Calculated properties

Ti6NiGa2 (space group #189) | r²SCAN | formation energy: -0.40 eV per atom
K2NaScBr6 (space group P21/c) | r²SCAN+rVV10 | formation energy: -1.96 eV per atom
RaHBr (space group #129) | r²SCAN+rVV10 | formation energy: -1.62 eV per atom
Fr2AgInBr6 (space group Fm-3m) | r²SCAN+rVV10 | formation energy: -1.35 eV per atom